Calculated properties

With optB88-vdW//rev-vdW-DF2, we obtain for the reaction Ru(Cp)* → Ru(cyclo[CCHCHCHCH])* + H* on Ru(0001) precovered with 3.9 CN per nm² (in-plane cell area 1.02 nm²) (remark: this method puts whole depositions too far uphill) a reaction energy with each species adsorbed separately of 0.28 eV.